Calculations on the (110) surface of CuIn2Sn2 [C2/c] (11.2 Å film) with r2SCAN meta-GGA yield a work function Φ of 4.19 eV.

Calculations on Rb₂CrH₅ [P4/mmm, #123] with PBEsol+DMFT (remark: not the ground state) yield a maximum PM-phase persistent d-shell moment of 3.350 μ_B and a largest unscreened (instantaneous) d-shell local moment of 3.522 μ_B.

Calculations on GdTlSe2 [R-3m] with PET-OMat-S (machine-learned potential) yield an enthalpy of formation of -1.41 eV/atom.

Calculations on B_Si in thortveitite-type In₂Si₂O₇ (sublattice concentration 1/8) with MGGAC yield a total magnetization of the cell of 1.01 μ_B and a largest on-site spin moment of 0.655 μ_B.

Calculations on LuIrSn [P-62m] with r²SCAN+SOC yield a calculated E_g of 0.00 eV.

Calculations on Ga_Mo in scheelite-type BaMoO₄ (x_Ga = 12.5%) with r²SCAN0 yield a calculated maximum bandgap in the neighbourhood of the Fermi energy of 2.496 eV, a calculated energy gap between occupied and unoccupied states of 1.591 eV, a total magnetization of the cell of 3 μ_B and a largest on-site spin moment of 0.672 μ_B. Experiment gives undoped BaMoO4 (scheelite, I41/a) an optical gap of 4.47 eV (powder, ball-milled 30 min at 850 rpm, crystallite size 27 nm, UV-Vis absorption).

Calculations on the (10-10) CaY₂Cu₆ surface [P6/mmm, #191] (slab thickness = 6.3 Å) with AM05 (remark: doubtful) yield an average DOS within approximately ±0.2 eV of the Fermi level of 0.765 states/eV per atom.

Calculations on the (001) NbRh surface [P2/m, #10] (slab thickness = 11.3 Å) with DFT (PBEsol) yield a work function Φ of 4.40 eV.

Calculations on the (0001) Co₃Ni₃Cu surface [P6₃/m, #176] (slab thickness = 10.0 Å) with HSE06 hybrid DFT (remark: doubtful: the cells may be in different spin or electronic states, so their differences needn't come from the stated change) yield a total magnetic moment per atom of 1.27 μ_B/atom.

With r2SCAN meta-GGA, we obtain for the (11-20) Mg₃N₂ surface [R-3c, #167] (slab thickness = 10.8 Å) a surface formation energy of 1.69 J m-2.

With SevenNet-0 (machine-learned potential), we obtain for Ni substituting for Pt (8-fold site) in Y2HfPt3Si4 [P-4m2] (1 in 9) a ΔE_sub of 1.26 eV.

Calculations on B₇P₂As₃Sb₂ [R3m, #160] with HSE06 hybrid DFT yield a calculated maximum bandgap in the neighbourhood of the Fermi energy of 1.028 eV and a calculated energy gap between occupied and unoccupied states of 1.028 eV.

Calculations on the (010) TiSn₂ surface [Fddd, #70] (slab thickness = 4.8 Å) with HSE06 hybrid DFT yield an average DOS within approximately ±0.2 eV of the Fermi level of 0.330 states/eV per atom.

Calculations on MgCd₃S₃Se [P3m1, #156] with HSE06 hybrid DFT yield a calculated smallest valence-to-conduction band gap at the same k-point of 2.008 eV.

Calculations on Bi substituting for Cu in LaCuO3 [R-3c] (1 in 8) with SevenNet-l3i5 (machine-learned potential) yield a ΔE_sub of -0.43 eV.

Calculations on the (110) CaYAuGe surface [F-43m, #216] (slab thickness = 5.0 Å) with HSE06 hybrid DFT yield a conduction band minimum below the vacuum level of 2.73 eV.

With EAM (force field), we obtain for Ti₂CoNi [Amm2, #38] (remark: doubtful: it relaxed to a cell whose proportions differ from the given one's by over 8%) a highest zone-center phonon frequency of the computed cell of 328.6 1/cm.

With PBEsol+D3, we obtain for the (010) surface of SiGeO4 [Cmmm] (12.3 Å film) (remark: doubtful: it includes the strain energy of another functional's geometry) a surface formation energy of 1.43 J m-2.

Calculations on neutral V_Ga (site 3 of 3) in Ga₂AlN₃ [P-4m2, #115] (48-atom supercell) with DFT (PBEsol) yield a total magnetization of the cell of 3 μ_B and a largest on-site spin moment of 0.509 μ_B.

With rev-vdW-DF2, we obtain for neutral Vac_W (site 2 of 2) in VW₄Si₁₀ [Fmmm, #69] (45-atom simulation cell, with respect to the elemental phases) (remark: doubtful: it includes the strain energy of another functional's geometry) a ΔE_f of 3.29 eV.

Calculations on GaAlS₂Se [Cmc2₁, #36] with rev-vdW-DF2 yield a mean atomic volume of 21.3 Å^3/atom.

Calculations on neutral Al_Ti in Ti₂Co₃Al [P4/mmm, #123] (24-atom supercell) with PBEsol+DMFT yield a maximum PM-phase persistent d-shell moment of 0.469 μ_B and a largest unscreened (instantaneous) d-shell local moment of 1.600 μ_B.

With r2SCAN meta-GGA, we obtain for Sc substituting for Ti (next to 4 Pd and 4 Ti) in Ti2PdZn [F-43m] (1 in 16) a unit-cell edge length a of 6.280 angstrom, an average of the 8 shortest interatomic distances from the doping site of 2.757 angstrom and a per-atom volume change ΔV/V_0 of 0.844 %.

Calculations on scheelite-type BaWO₄ [I4₁/a, #88] with HSE06 hybrid DFT yield a calculated maximum bandgap in the neighbourhood of the Fermi energy of 6.418 eV and a calculated energy gap between occupied and unoccupied states of 6.418 eV.

With GAM, we obtain for In₅AsSb₄ [I-4, #82] (remark: doubtful: it includes the strain energy of another functional's geometry) an enthalpy of formation of -0.04 eV/atom.

Calculations on Sc₂Co₂Si [Immm, #71] with DFT (PBEsol) yield an enthalpy of formation of -0.65 eV/atom.

With SCAN+rVV10, we obtain for Br substituting for S (site 3 of 3) in a sheet of N2S3Cl2 (1 in 15) (remark: doubtful) a valence band maximum below the vacuum level of 6.15 eV.

Calculations on Zr_Co in L21 Co₂FeSi (sublattice concentration 1/16) with OFR2 (remark: doubtful: it includes the strain energy of another functional's geometry) yield a ΔE_sub of 1.62 eV.

Calculations on Sr₂ZnGa₂ [C2/m, #12] with MACE-MPA-0 (machine-learned potential) yield a lowest zone-centre optic mode frequency (negative when imaginary) of 47.00 1/cm.

Calculations on WNi8 [I4/mmm] with MVS yield an average DOS within approximately ±0.2 eV of the Fermi level of 1.129 states/eV per atom.

With r2SCAN meta-GGA, we obtain for Be₃HgMg₂Te₆ [Cm, #8] (remark: doubtful) a CBM effective mass of 0.45 m_e.

Calculations on Ba₂SrSb₂ [P-3m1, #164] with SevenNet-0 (machine-learned potential) yield an enthalpy of formation of -1.05 eV/atom.